Compound	Space group	System	Theory	Remark	Result	lab value
ScNi2	Fd-3m	Mg_Sc, 1 in 8	DFT (r2SCAN)	doubtful: the average over energy may be far from the value at the Fermi level itself, and can even change the other way	DOS within ~0.4 eV of EF 0.790 states/eV per atom	-
ordered TaW0.8Mo0.2	P4/mmm	-	DFT-PBEsol	-	E_form -0.1 eV per atom	-
Ti2MnIn	P4/mmm	-	DFT (r2SCAN)	-	DOS within ~0.4 eV of EF 0.524 states/eV per atom	-
ScAlTa2O8	P2/m	-	optB86b-vdW	-	calculated largest energy gap near the Fermi level 2.290 eV; calculated E_LUMO − E_HOMO 2.290 eV	-
ZnInAlTe4	I-4	Ge_Al, 1 in 5	hybrid DFT (HSE06)	-	calculated largest energy gap near the Fermi level 0.942 eV; calculated E_LUMO − E_HOMO 0.580 eV; net μ_spin per cell 1 μB; max. atomic spin moment ms 0.118 μB	-
Ti6Bi2As	P31m	neutral As_Bi, 27-atom cell	WC	-	DOS within ~0.4 eV of EF 0.980 states/eV per atom	-
PbBi2S4	R-3m	-	hybrid DFT (HSE06)	-	me* 0.23 m_e	-
TiPdNiAl	F-43m	neutral Ti-on-Ni antisite, 32-atom cell	SCAN	doubtful: the run may have ended in a false, metastable or unconverged electronic or spin state	DOS within ~0.4 eV of EF 0.770 states/eV per atom; spin polarisation in the vicinity of the Fermi level -3.28 %; net μ_spin per cell 1.31 μB; max. atomic spin moment ms 0.489 μB	-
Hf3TiS2Se6	C2	atomically thin sheet, 2 layers	r2SCAN+D3(BJ)	-	EA 5.3 eV	-
Cu2GeTe3	Cc	Bi substituting for Ge, 1 in 6	DFT (r2SCAN)	-	substitution energy E_sub 0.4 eV	-
AuAg14Bi	Amm2	neutral v_Ag (site 3 of 7), 32-atom cell	DFT-PBEsol	-	DOS within ~0.4 eV of EF 0.302 states/eV per atom	-
Zr3SSe3Te2	P3m1	Sb_Te (site 1 of 2), 1 in 8	rVV10	-	DOS within ~0.4 eV of EF 0.301 states/eV per atom	-
monoclinic Pt3Si	-	-	DFT (r2SCAN)	-	E_form -0.5 eV per atom	Pt3Si (phase not stated): formation enthalpy -211 kJ/mol (298 K)
CdCo2F6(10-10) slab	P-31m	17.9 Å film	HSEsol	-	magnetic moment 0.7 μB/atom	-
FeCoHfSi2	I-4m2	-	DFT-PBEsol	-	cell parameter a 3.751 Å; c-axis lattice parameter 9.317 Å	-
NiAuSn2(100) slab	Pmmn	7.7 Å film	mTASK	-	electron work function 4.0 eV	-
Ta2MoS5Se	Cm	atomically thin sheet, 2 layers	HSE06+D3(BJ)	doubtful	electron work function 6.1 eV	-
perovskite SmScO3(100) slab	-	8.6 Å film	DFT-PBEsol	-	electron work function 4.9 eV	-
Ti2MoNi(110) slab	P4/mmm	6.6 Å film	DFT (r2SCAN)	-	average nearest-neighbor distance 2.571 Å; slab thickness between the outermost nuclei 4.460 Å; shortest nearest-neighbor distance 2.475 Å	-
CsPdO6I(11-20) slab	P312	10.3 Å film	DFT-PBEsol	-	surface energy per unit area 1.0 J/m²	-
Ca3Zn2As4	C2/m	In_Zn, 1 in 8	DFT (r2SCAN)	-	cell parameter a 15.44 Å; lattice parameter b 4.200 Å; c-axis lattice parameter 6.775 Å; average of the 4 shortest interatomic distances from the doping site 2.660 Å; per-atom volume change ΔV/V0 1.277 %	-
MnGaGe(001) slab	I4/mmm	11.5 Å film	DFT (r2SCAN)	-	calculated band gap 0.0 eV	-
Ta5Nb2C7	R-3m	-	DFT-PBEsol	-	E_form -0.7 eV per atom	-
InAuZrTe3(010) slab	P2_1/m	4.1 Å film	DFT (r2SCAN)	doubtful: it includes the strain energy of another functional's geometry	surface energy per unit area 0.2 J/m²	-